With LAK on r2SCAN geometries, we obtain for an O atom (bonded to 2 Ga and 1 Zn at 1.84 to 1.95 Å) in a-InGaZnO4 cooled at a rate of 270 × 10¹² K/s (defect-free, melt-quenched sample 3) (remark: such values missed their lab check; a learned potential made the glass) a quadrupole coupling C_Q of ¹⁷O of 3.92 MHz.